First-principles data

Crystal	Symmetry	System	Theory	Remark	Result
monoclinic thallium(III) selenide(001)	C2/c	terminated by Se over Se and Tl, from the bulk band edges	r2SCAN+rVV10	-	CBM depth below vacuum 4.25 eV
Pt2Te3	R-3m	neutral Te vacancy, site 6c at 0 0 0.36, Te-rich	r2SCAN+rVV10	-	formation enthalpy 2.02 eV
Zr2CO	C2/c	(24-1) surface, ending in Zr2CO over Zr2CO	DFT (r2SCAN)	-	half the trace of the surface stress tensor (tensile positive) 3.3 N/m
orthorhombic ZnSn$_2$O$_5$	Cmcm	oxygen-site fluorine, Wyckoff position 8f (0, 0.05, 0.11), at the chemical potential limit most favorable to the defect	r2SCAN with HSE06 band edges	-	E$_{form}$ at the VBM (q = +1) -2.44 eV; E$_{form}$ at the VBM (q = 0) 0.28 eV
monoclinic IGZO	P2/m	indium vacancy adjacent to gallium-site aluminum, ordered alloy	DFT (r2SCAN)	Al_Ga–v_In can rearrange into a lower defect	E$_b$ for (Al$_{\mathrm{Ga}}$-V$_{\mathrm{In}}$)$^{3-}$ from Al$_{\mathrm{Ga}}^{0}$ + V$_{\mathrm{In}}^{3-}$ (positive = bound) -0.02 eV
SrNb0.5Ti0.5O3	Pm-3m	random alloy	DFT (r2SCAN)	-	ΔH$_f$ -3.29 eV per atom
hexagonal BiTa$_7$O$_{19}$	P-6c2	tantalum-site tungsten, 2c position, (x, y, z) = (1/3, 2/3, 0)	hybrid DFT (HSE06)	-	(+/0) thermodynamic transition level above the valence band edge 3.27 eV; (+/0) thermodynamic transition level below the conduction band edge 1.15 eV; (0/-) thermodynamic transition level above the valence band edge 3.70 eV; (0/-) thermodynamic transition level below the conduction band edge 0.72 eV; (-/2-) thermodynamic transition level above the valence band edge 4.11 eV; (-/2-) thermodynamic transition level below the conduction band edge 0.31 eV
tetragonal YbAu$_2$Si$_2$(101)	I4/mmm	terminated by a half-occupied layer of Yb over Au	DFT (r2SCAN)	-	outward displacement of the outermost Yb atoms relative to the slab centre -0.34 angstrom
thortveitite-type nickel pyroarsenate(111)	-	terminated by O over O and Ni, from the bulk band edges	hybrid DFT (HSE06)	-	CBM depth below vacuum 4.02 eV
cubic indium oxide	Ia-3	Au$_{\mathrm{i}}$ migration, bixbyite, +1 charge state	hybrid DFT (HSE06)	-	three-dimensional migration energy 0.93 eV
rhombohedral Rh$_3$Se$_8$(11-20)	R-3	terminated by a half-occupied layer of RhSe$_2$ over Se	DFT (r2SCAN)	-	work function 5.24 eV
Ni$_{0.917}$Mg$_{0.083}$Ta$_2$O$_6$	P4$_2$/mnm	chemically disordered alloy	r2SCAN+U	-	ΔE$_{mix}$ 0.0 meV per atom; interaction parameter Ω -0.001 eV per shared site; ρ$_{calc}$ 8.36 g/cm3; V/V$_{Vegard}$ − 1 0.0 %
Ca$_{0.369}$Mg$_{0.631}$O	Fm-3m	chemically disordered alloy	hybrid DFT (HSE06)	-	calculated energy band gap 5.89 eV
orthorhombic Na$_2$CuH$_3$	Cmce	hydrogen self-interstitial	hybrid DFT (HSE06)	-	(+/0) thermodynamic transition level above the valence band edge 1.58 eV; (+/0) thermodynamic transition level below the conduction band edge 2.07 eV; (0/-) thermodynamic transition level above the valence band edge 1.73 eV; (0/-) thermodynamic transition level below the conduction band edge 1.92 eV
monoclinic ordered MgTe$_{0.5}$Se$_{0.5}$	Cm	selenium-site bromine, site at 0.93 0 0.29, multiplicity 2, Wyckoff letter a	r2SCAN+rVV10 with HSE06 band edges	-	(+/0) thermodynamic transition level above the valence band edge 2.95 eV; (+/0) thermodynamic transition level below the conduction band edge 0.06 eV
silicon carbide	-	diffusion of carbon-site oxygen via carbon vacancies, 4H, +2 charge state	RPA+ on r2SCAN's orbitals	this method missed its lab check	E$_m$ in the (0 0 1) plane 4.19 eV
Ba(NO3)Cl	Pnma	interstitial O	r2SCAN with HSE06 band edges	further charges may be stable	(2+/+) thermodynamic transition level above the valence band edge 0.33 eV; (2+/+) thermodynamic transition level below the conduction band edge 4.57 eV; (+/0) thermodynamic transition level above the valence band edge 1.19 eV; (+/0) thermodynamic transition level below the conduction band edge 3.71 eV; (0/2-) thermodynamic transition level above the valence band edge 3.89 eV; (0/2-) thermodynamic transition level below the conduction band edge 1.00 eV
MgBeSe2	I-42d	interstitial Mg	r2SCAN with HSE06 band edges	further charges may be stable	number of unpaired spins in charge state +2 0.00; number of unpaired spins in charge state +1 1
orthorhombic YB$_2$C(201)	Pbam	terminated by B over B and Y	DFT (r2SCAN)	-	work function 2.99 eV
C-type yttrium oxide	-	yttrium vacancy adjacent to oxygen-site nitrogen	hybrid DFT (HSE06)	N_O–v_Y(-4) may not be converged	total magnetisation (charge state -4) 0 μ_B
Sr3P4	Fdd2	(100) surface, ending in P over P and 3 Sr	r2SCAN+rVV10	-	outward displacement of the outermost P atoms relative to the slab centre -1.61 angstrom
β-nickel oxalate	-	-	r2SCAN+U	-	mean atomic volume 9.8 Å³/atom
triclinic La$_3$Mo$_4$O$_{16}$F	P-1	fluorine vacancy	r2SCAN with HSE06 band edges	further charges may be stable	(+/0) thermodynamic transition level above the valence band edge 4.20 eV; (+/0) thermodynamic transition level below the conduction band edge 0.89 eV
Ca4NiO6	R-3c	O vacancy, in equilibrium with the phases into which the crystal would decompose	r2SCAN with HSE06 band edges	further charges may be stable	defect formation energy at mid-gap 1.61 eV